Calculated properties

[GGA-PBEsol] GaSbO4 (F-43m): electron band mass = 0.29 mₑ